Calculated properties

* TaTi4C5 [I4/m]: PET-OMat-S (machine-learned potential) frequency of the lowest Γ-point optical mode (negative values denote imaginary frequencies) 199.6 cm⁻¹
* TiVC [I-42d, no. 122]: MACE-MPA-0 (machine-learned potential) frequency of the lowest Γ-point optical mode (negative values denote imaginary frequencies) 32.68 cm⁻¹
* ScPd2Ga [P63/mmc, no. 194]: PET-OMat-S (machine-learned potential) frequency of the lowest Γ-point optical mode (negative values denote imaginary frequencies) 59.98 cm⁻¹
* Au5CuSn6 [P-31m, no. 162]: DFT (PBEsol) frequency of the lowest Γ-point optical mode (negative values denote imaginary frequencies) 36.55 cm⁻¹
* HfZrSn2S8 [I-4m2, no. 119]: PET-MAD-S 1.6 (machine-learned potential) frequency of the lowest Γ-point optical mode (negative values denote imaginary frequencies) -55.54 cm⁻¹
* Co2AlGe2 [P-3m1, no. 164]: PET-OMat-S (machine-learned potential) frequency of the lowest Γ-point optical mode (negative values denote imaginary frequencies) 139.7 cm⁻¹
* Co5Pt2 [C2/m, no. 12]: MACE-MPA-0 (machine-learned potential) frequency of the lowest Γ-point optical mode (negative values denote imaginary frequencies) 96.52 cm⁻¹
* CoTi2Si2 [P4/mbm, no. 127]: PET-OMat-S (machine-learned potential) frequency of the lowest Γ-point optical mode (negative values denote imaginary frequencies) 120.4 cm⁻¹
* HgZn2S3 [R3m]: DFT (PBEsol) frequency of the lowest Γ-point optical mode (negative values denote imaginary frequencies) 32.90 cm⁻¹
* TiCoSi [P21/m, no. 11]: PET-OMat-S (machine-learned potential) frequency of the lowest Γ-point optical mode (negative values denote imaginary frequencies) 114.3 cm⁻¹
* Zr2PdAl2 [P4/mbm]: DFT (PBEsol) frequency of the lowest Γ-point optical mode (negative values denote imaginary frequencies) 56.53 cm⁻¹
* ScMnPt2 [I4/mmm, no. 139]: SevenNet-l3i5 (machine-learned potential) frequency of the lowest Γ-point optical mode (negative values denote imaginary frequencies) 86.85 cm⁻¹
* Co3PtPd2 [C2/m, no. 12]: DFT (PBEsol) frequency of the lowest Γ-point optical mode (negative values denote imaginary frequencies) 89.74 cm⁻¹
* Pt5PdCu6 [P2/m, no. 10]: MACE-MPA-0 (machine-learned potential) frequency of the lowest Γ-point optical mode (negative values denote imaginary frequencies) 49.81 cm⁻¹
* Ta2W4Mo [Cm, no. 8]: EAM (force field) frequency of the lowest Γ-point optical mode (negative values denote imaginary frequencies) 80.67 cm⁻¹
* IrAsTe [P21/c, no. 14]: PET-OMAD-S (machine-learned potential) frequency of the lowest Γ-point optical mode (negative values denote imaginary frequencies) 80.80 cm⁻¹
* W7Ni6 [R-3m, no. 166]: PET-OMat-S (machine-learned potential) frequency of the lowest Γ-point optical mode (negative values denote imaginary frequencies) 75.42 cm⁻¹
* Sc5SbSe4 [Immm, no. 71]: MACE-MPA-0 (machine-learned potential) frequency of the lowest Γ-point optical mode (negative values denote imaginary frequencies) 25.61 cm⁻¹
* BaCuSn3 [I4mm, no. 107]: DFT (PBEsol) frequency of the lowest Γ-point optical mode (negative values denote imaginary frequencies) 66.44 cm⁻¹
* RhCo3 [P63/mmc, no. 194]: r2SCAN meta-GGA frequency of the lowest Γ-point optical mode (negative values denote imaginary frequencies) 66.04 cm⁻¹
* CaRhN [P4/mmm, no. 123]: DFT (PBEsol) frequency of the lowest Γ-point optical mode (negative values denote imaginary frequencies) 162.8 cm⁻¹
* Ti4Pt5Zn [P4/mmm]: DFT (PBEsol) frequency of the lowest Γ-point optical mode (negative values denote imaginary frequencies) 45.49 cm⁻¹
* WIrRh [P21/m, no. 11]: DFT (PBEsol) frequency of the lowest Γ-point optical mode (negative values denote imaginary frequencies) 135.0 cm⁻¹
* Ba6CaMg [I4/mmm]: r2SCAN meta-GGA (remark: doubtful: it relaxed to a cell whose proportions differ from the given one's by over 8%) frequency of the lowest Γ-point optical mode (negative values denote imaginary frequencies) 37.50 cm⁻¹